Computed values

Ag2NiO4 [Imma] was studied in r2SCAN meta-GGA, where its D_calc equals 6.79 g/cm3, its atomization energy per atom equals 3.53 eV/atom and its N(EF) equals 0.236 per eV per atom. K4BaO3 [Cm] was studied in r2SCAN meta-GGA, where its ΔHf equals -1.50 eV/atom.